TlO(OH) in No. 62
functional: r2SCAN+rVV10
shear modulus of elasticity: 27 GPa
Young's modulus (Y): 75 GPa

Cs2In2SiP4 in No. 72
functional: HSE06
calculated Eg (direct): 2.24 eV

ZnSn2Se5 in No. 2
functional: HSE06
calculated Eg (direct): 0.91 eV
calculated electronic band gap Eg with SOC included: 0.91 eV

LiHf3N4 in No. 221
functional: r²SCAN
E_f: -1.8 eV/atom

Sc4Ta2C5 in No. 1
functional: r²SCAN
energy relative to competing phases: -13 meV per atom

Mn5Ga2Al in No. 139, (116) face
functional: r²SCAN
γ_surf: 1.5 J/m²

SrRhAl2 in No. 63, (010) face
functional: r²SCAN
work function: 2.0 eV

PdSn2 in Fm-3m
functional: PBEsol
net magnetic moment μ: 0.0 Bohr magnetons per atom

Ca2ZnN2 in No. 139
functional: r²SCAN
density: 3.61 g/cm³
energy relative to competing phases: -120 meV per atom
E_coh: 3.91 eV/atom

Ta5WSb2 in No. 123
functional: r²SCAN
density: 15.01 g/cm³
energy relative to competing phases: 197 meV per atom
E_coh: 6.57 eV/atom
density of states at the Fermi level: 0.59 per eV per atom

KHTeO3 in No. 14
functional: HSE06
calculated energy gap: 3.6 eV

CaHfN2 in No. 194
functional: r²SCAN
bulk modulus: 178 GPa

AgCu2AsSe4 in I-42m
functional: r2SCAN+rVV10
V/N: 22 A^3/atom

Ti2Si in Immm, (031) surface
functional: r²SCAN
γ_surf: 1.9 J/m²

Sc4Hf3ZrFe16 in No. 160
functional: r²SCAN
net magnetic moment μ: 1.2 Bohr magnetons per atom

Li4Ag5CuCd4In8Ga2S24 in No. 81
functional: r²SCAN
r2SCAN high-frequency relative permittivity: 6.45

Ca15Eu(O2)16 in No. 139
functional: r²SCAN
density: 3.62 g/cm³
energy relative to competing phases: 118 meV per atom
E_coh: 4.66 eV/atom

CdIn2GeN4 in No. 31
functional: HSE06
calculated energy gap: 1.4 eV

Sc3MgNi4 in No. 166
functional: r²SCAN
E_f: -0.4 eV/atom

CaZrSb2 in No. 227
functional: r²SCAN
E_f: -1.0 eV/atom

LiZnSnSbO6 in No. 34
functional: r²SCAN
r2SCAN high-frequency relative permittivity: 3.80

Sr5Tl3H in No. 140
functional: r²SCAN
density: 5.73 g/cm³
E_coh: 2.41 eV/atom

Mg3Ni20B6 in No. 225, (111) face
functional: r²SCAN
r2SCAN-calculated energy of nondissociative adsorption of CO: -2.25 eV

MoB2S4 in R3
functional: HSE06
calculated Eg (direct): 2.25 eV
calculated electronic band gap Eg with SOC included: 2.08 eV